Calculated properties

Formula & Case & Functional & Remark & Vacuum energy level shift on adsorption [eV] \\
\hline
HfCp(NMe2)3 adsorbed on bare Si(100), with buckled dimers (p(2×2)) & adsorbed without dissociation, 0.85/nm² & r²SCAN+rVV10 & partly dissociated, with a bond stretched by over 18% & -1.67 \\